We ran rigid-ion Morse (force field) on Ca5ZnO6 [P-6m2] (-1.5% biaxial strain in the (0001) plane) and found that its energy difference ΔE with respect to the unstrained lattice is 4.959 meV atom⁻¹ and its mean in-plane stress σ∥ (positive = tensile) is -3.466 GPa.
We ran PET-OMat-S+D3(BJ) (machine-learned potential) on hexagonal InGaSeTe [#187] ((0001) in-plane biaxial strain of +0.5%) (remark: without LO-TO splitting) and found that its highest-frequency Γ mode without LO–TO splitting is 269 cm^-1.
We ran DFT-PBEsol on GaSbAs2 [R3m] and found that its electronic DOS in a window of about ±0.2 eV centered on the Fermi energy is 0.214 states/eV per atom and its average Fermi velocity is 7.020 10⁵ m/s.
We ran DFT-PBEsol on trigonal CsRbSnF6 [#164] (ordered, space group P-3m1, 0% unlike pairs) and found that its energy relative to the P3m1 ordering is -2.303 meV atom⁻¹.